formula  space group  system  theory  remark  lattice thermal conductivity within one 100 nm grain (a) [W/(m K)]  lattice thermal conductivity within one 100 nm grain (b) [W/(m K)]  lattice thermal conductivity within one 100 nm grain (c) [W/(m K)]
monoclinic CaScAlSiO6  P21/c, monoclinic  600 K  r²SCAN  -  3.6  2.5  2.7
orthorhombic Ir2Si  Pnma, orthorhombic  600 K  r²SCAN  metallic, and in good metals electrons carry most of the heat; by r2SCAN, their part is 16 W/(m K) at 300 K; the lattice part leaves out scattering by electrons, so may be too high  2.4  3.1  1.6